Simulation summary

## H_i near the a-ZrO2/a-Al2O3 interface, distance to interface 1 = 0.6 Å, in a-Al2O3, CN(O) = 1 at q = +1, CN(Zr) = 2 at q = -1
HSE06 hybrid DFT results
remark: one site in one model; one charge is only metastable; this method missed its lab check; includes rebonding
vertical level above valence band of amorphous ZrO2 (charge 0 to +1): 1.08 eV
relaxation energy after the vertical transition (charge 0 to +1): 4.31 eV
mass-weighted displacement ΔQ between the charge states (+1/0): 3.5 amu^½ Å